| Crystal | Symmetry | Case | Functional | Result |
|---|---|---|---|---|
| trigonal MoSSe$_{3}$W | P3m1, trigonal | - | PBE+D3(BJ) | cell length a 3.246 Å; cell parameter along the c axis 12.61 Å |
| cubic CrHfO$_{6}$Sr$_{2}$ | Fm$\bar{3}$m, cubic | scandium substitutional on chromium, 1 in every 4 substituted | r2SCAN meta-GGA | cell length a 7.982 Å; mean dopant-site bond length (CN = 6) 2.024 Å; volume change per atom 2.493 % |
| monoclinic GeSe$_{4}$Sn | C2/m, monoclinic | - | PBE+D3(BJ) | cell length a 13.47 Å; lattice constant b 3.735 Å; cell parameter along the c axis 6.466 Å; ρ 5.866 g cm⁻³; ⟨d$_{NN}$⟩ 2.612 Å; β (conventional cell) 118.1 degrees |
| trigonal MgO$_{3}$Zn$_{2}$ | P3m1, trigonal | yttrium substitutional on magnesium (site 1 of 2), 1 in every 6 substituted | r2SCAN meta-GGA | cell length a 3.314 Å; cell parameter along the c axis 15.45 Å; mean dopant-site bond length (CN = 4) 2.164 Å; volume change per atom 3.275 % |